Computed values

* Pb4MgSeS4 in I4/m, gap: HSE06, wavelength: 589, thickness: 500: r2SCAN+rVV10 with independent particles and HSE06's gap, where absorption reaches 1 per μm (remark: by direct transitions alone, 0.12 eV above the indirect gap) absorption onset (α = 1 μm⁻¹) 1.69 eV
* La3BeTiTe3S4 in P6_3: r2SCAN with independent particles and HSE06's gap, where absorption reaches 1 per μm (remark: by direct transitions alone, 0.04 eV above the indirect gap) absorption onset (α = 1 μm⁻¹) 1.44 eV
* Tl4MgNb2O8 in C2/m: r2SCAN with independent particles and HSE06's gap, where absorption reaches 1 per μm (remark: 0.33 eV above the gap) absorption onset (α = 1 μm⁻¹) 3.46 eV
* Ca2Hf5O12 in C2: r2SCAN with independent particles and HSE06's gap, where absorption reaches 1 per μm absorption onset (α = 1 μm⁻¹) 5.32 eV